the Ga7InSb8 (110) surface (space group F-43m, No. 216) (outermost layer Ga4Sb4, subsurface InGa3Sb4 and, on the other side, outermost layer InGa3Sb4, subsurface Ga4Sb4) was studied in r2SCAN+rVV10, where its surface energy averaged over both terminations equals 0.65 J/m2 and its mean direction-averaged surface stress (tensile positive) equals 0.5 N/m.
The (101) surface of Zr2FePdBi2 (space group I-42d) (ending in half a plane of Pd over ZrBi) was studied in r2SCAN, where its surface energy averaged over both terminations equals 1.43 J/m2 and its mean direction-averaged surface stress (tensile positive) equals 1.0 N/m.
the 57R-carborundum (01-12) surface (outermost layer C (out of Si4C4), subsurface SiC (out of Si3C3), half a layer of Si4C4, half a layer of Si4C4, Si4C4, Si3C3 (out of Si4C4) and Si3C3 and, on the other side, outermost layer SiC (out of Si4C4), subsurface half a layer of Si4C4, half a layer of Si4C4, Si2C2 (out of Si3C3), Si4C3 (out of Si4C4) and Si4C4) was studied in r2SCAN, where its surface energy averaged over both terminations equals 3.87 J/m2 and its mean direction-averaged surface stress (tensile positive) equals -0.3 N/m. Experimentally, SiC (hexagonal, P63mc) has a mean surface energy of 3 J/m².
Within r2SCAN, the IrMgNi (001) surface (space group Imma, No. 74) (outermost layer 2 Ni, subsurface Mg and, on the other side, outermost layer Mg, subsurface 2 Ir) is found to have a surface energy averaged over both terminations of 1.82 J/m2 and a mean direction-averaged surface stress (tensile positive) of 2.2 N/m.
The (311) surface of LiAlSi (space group F-43m) (ending in Si over Al and, on the other side, ending in Li over Al) was studied in r2SCAN, where its surface energy averaged over both terminations equals 1.24 J/m2 and its mean direction-averaged surface stress (tensile positive) equals 0.8 N/m.
Within r2SCAN, the GaSiV6 (100) surface (space group Pm-3, No. 200) (outermost layer V2Ga, subsurface V and, on the other side, outermost layer V, subsurface V2Si) is found to have a surface energy averaged over both terminations of 2.39 J/m2 and a mean direction-averaged surface stress (tensile positive) of 2.4 N/m.
Within r2SCAN, a (101)-oriented surface of pentaniobium trisilicide (Nb5Si3) (space group I4/mcm, No. 140) (outermost layer Si, subsurface Nb and, on the other side, outermost layer Nb, subsurface Si) is found to have a surface energy averaged over both terminations of 2.67 J/m2 and a mean direction-averaged surface stress (tensile positive) of 2.2 N/m.
the GaNOZn (011) surface (space group Pmc21, No. 26) (outermost layer half a layer of O, subsurface Ga and, on the other side, outermost layer half a layer of O, subsurface Zn and O) was studied in r2SCAN, where its surface energy averaged over both terminations equals 1.98 J/m2 and its mean direction-averaged surface stress (tensile positive) equals -1.1 N/m.
Within r2SCAN, the AlFe3Si2 (001) surface (space group P4/mmm, No. 123) (outermost layer Fe, subsurface Si and, on the other side, outermost layer Al, subsurface Fe) is found to have a surface energy averaged over both terminations of 3.15 J/m2 and a mean direction-averaged surface stress (tensile positive) of 2.5 N/m.
the Fe6Ga6Y (011) surface (space group Immm, No. 71) (outermost layer 2 Fe, subsurface 2 Ga and, on the other side, outermost layer 2 Ga, subsurface Fe) was studied in r2SCAN, where its surface energy averaged over both terminations equals 1.85 J/m2 and its mean direction-averaged surface stress (tensile positive) equals 1.3 N/m.
Within r2SCAN+rVV10, the (001) surface of Zr5Te8 (space group C2/m) (ending in Te over 2 Te and, on the other side, ending in Te over 2 Zr) is found to have a surface energy averaged over both terminations of 0.79 J/m2 and a mean direction-averaged surface stress (tensile positive) of -0.2 N/m.
the Cu4Sc3Zr (100) surface (space group P4/mmm, No. 123) (outermost layer half a layer of Cu, subsurface Sc3Zr) was studied in r2SCAN, where its surface energy averaged over both terminations equals 1.75 J/m2 and its mean direction-averaged surface stress (tensile positive) equals 0.9 N/m.
the half-Heusler MgPdSb (100) surface (space group F-43m, No. 216) (outermost layer MgSb, subsurface Pd and, on the other side, outermost layer Pd, subsurface MgSb) was studied in r2SCAN, where its surface energy averaged over both terminations equals 1.05 J/m2 and its mean direction-averaged surface stress (tensile positive) equals 0.6 N/m.
Within r2SCAN+rVV10, the Ba2Se3Zn (001) surface (space group Pnma, No. 62) (outermost layer Ba, subsurface Se and, on the other side, outermost layer Zn, subsurface Se) is found to have a surface energy averaged over both terminations of 0.56 J/m2, an E − E_VBM of occupied surface states of 0.14 eV and a mean direction-averaged surface stress (tensile positive) of 0.5 N/m.
Within r2SCAN, the Ga7InSr2 (001) surface (space group P-4m2, No. 115) (outermost layer Sr, subsurface Ga and 2 Ga and, on the other side, outermost layer Ga, subsurface InGa) is found to have a surface energy averaged over both terminations of 1.00 J/m2 and a mean direction-averaged surface stress (tensile positive) of 0.6 N/m.
Within r2SCAN, the BFe5Si2 (110) surface (space group I4/mcm, No. 140) (outermost layer Fe2Si2, subsurface 2 Fe and, on the other side, outermost layer 2 Fe, subsurface Si) is found to have a surface energy averaged over both terminations of 2.39 J/m2 and a mean direction-averaged surface stress (tensile positive) of 2.5 N/m.